Simulation summary

According to PET-OMAD-S (machine-learned potential), WIr<sub>5</sub> intermetallic in Cmmm (remark: without LO-TO splitting) has a top zone-centre optical mode of 209 1/cm.
According to GFN1-xTB (tight binding), B<sub>5</sub>N<sub>2</sub>P<sub>2</sub>As in I-4m2 (under 2.5 GPa pressure) (remark: without LO-TO splitting) has a top zone-centre optical mode of 919 1/cm.
At the GFN1-xTB (tight binding) level, TiGe3C4 in R3m (remark: without LO-TO splitting) shows a top zone-centre optical mode of 738 1/cm.
At the r²SCAN level, HgIn4Sb4S in R3m (+1% uniaxial strain along [1-100]) (remark: without LO-TO splitting) shows a top zone-centre optical mode of 300 1/cm.